| Crystal | Symmetry | Case | Theory | Mean atomic volume [Å³ per atom] |
|---|---|---|---|---|
| monoclinic InSbSeTe₂ | C2/m | uniaxial strain ∥ [010]: +2% | BEEF-vdW | 32.9 |